First-principles data

Crystal, Symmetry, System, Theory, Result
CoPO3F·3H2O, "P-1, no. 2", "(11-1) surface, 2 H termination above a half-occupied layer of O, a half-occupied layer of O and PO2FH2", r²SCAN+U+rVV10, perpendicular relaxation of the outermost hydrogen atoms away from the slab's central plane 0.17 Å
CaAg4Sb2, R-3m, "(10-14) surface, ending in Ag over Ag and Sb", DFT (r2SCAN), surface energy σ 0.58 J/m2
calcium dicarbide, "I4/mmm, no. 139", B_C, hybrid DFT (HSE06), (1+/0) charge transition level above the VBM 2.54 eV; (1+/0) charge transition level below the CBM 0.07 eV
Ga3VO7, "R3m, no. 160", "(11-20) surface, GaO termination above O", DFT (r2SCAN), surface energy σ 1.48 J/m2